First-principles data

With HSE06 on r2SCAN geometries, we obtain for an In atom (bonded to 4 O and 1 H; to 5 O without the defect; 1.74 Å from the defect) at an O vacancy holding one H (charge +1; as H on metal; the missing O was bonded to 1 In, 1 Ga and 1 Zn; nearest metals In at 1.7 Å, Ga at 2.1 Å, Zn at 2.2 Å, Zn at 2.8 Å and Ga at 3.0 Å) in amorphous InGaZnO$_4$ generated with a cooling rate of 3 K/ps (remark: such values missed their lab check, which had only other elements; a learned potential made the glass) an indium-115 quadrupolar coupling C_Q of 369 MHz.